Computed values

| Formula | Symmetry | Method | Width of the photon-energy range with hyperbolic dispersion [eV] | Average interband ε₂ between 800 and 2500 nm |
|---|---|---|---|---|
| Sr2Rh3Zn | #166 | r²SCAN | 0.00 | 43 |
| TiVMo4 | C2/m | r²SCAN | 0.00 | 47 |
| Y2AuGa8 | #123 | r²SCAN | 0.00 | 55 |
| LiMgPd2In2 | P-3m1 | r²SCAN | 0.00 | 27 |
| RhCu5Zn6 | #65 | r²SCAN | 0.00 | 46 |
| CaYRh2Zn | #44 | r²SCAN | 0.00 | 27 |
| AgAuZn5 | #123 | r²SCAN | 0.00 | 37 |
| Ca2Pt2Au | #71 | r²SCAN | 0.00 | 23 |
| Mg6NiCu | #38 | r²SCAN | 0.00 | 43 |
| Sc4NiCu2Zn | R-3m | r²SCAN | 0.00 | 24 |
| Y3Ru3Al | #63 | r²SCAN | 0.00 | 40 |
| Mg3AgZn2 | #123 | r²SCAN | 0.00 | 53 |
| YAgZnGa2 | #119 | r²SCAN | 0.00 | 22 |
| La3Cu3Ga8 | Immm | r²SCAN | 0.00 | 43 |
| Y5RuAu2 | Pbam | r²SCAN | 0.00 | 36 |
| Y2AgAu4Al3 | #115 | r²SCAN | 0.00 | 37 |
| VWRuPt | #47 | r²SCAN | 0.00 | 31 |
| Mg3Pt2 | #164 | r²SCAN | 0.00 | 27 |
| La8RuAg2 | C2/m | r²SCAN | 0.00 | 50 |
| Ni5GaAl2 | #139 | r²SCAN | 0.00 | 27 |
| La2PtGa3 | #69 | r²SCAN | 0.00 | 36 |
| Sr2Au4Zn3Ge | P-4m2 | r²SCAN | 0.00 | 50 |
| Mg3Zn3Ga | #12 | r²SCAN | 0.00 | 48 |
| Sc3Ag2Al | #123 | r²SCAN | 0.00 | 29 |
| LaY3B24 | #65 | r²SCAN | 0.00 | 5.2 |
| Y3Au2Zn4 | #12 | r²SCAN | 0.00 | 36 |
| RhAuZn | #194 | r²SCAN | 0.00 | 34 |
| Sr4CdZn | P4/mmm | r²SCAN | 0.00 | 23 |
| PtSn5Se4 | #139 | r2SCAN+rVV10 | 0.00 | 33 |
| Sc5Au2Ga2 | #64 | r²SCAN | 0.00 | 45 |
| SrNiAs | P-6m2 | r²SCAN | 0.42 | 13 |
| Zr4RuRh3 | #139 | r²SCAN | 0.00 | 29 |